{"compound": "Sb₂S", "space_group": "P-3m1", "method": "HSE06 hybrid DFT", "calculated E_gap [eV]": 0.00}
{"compound": "Tb₃Pt₂Si₃", "space_group": "Cmcm", "system": "(041) slab", "method": "r2SCAN meta-GGA", "remark": "perhaps lowered by a distortion", "surface energy per unit area [J/m²]": 1.27}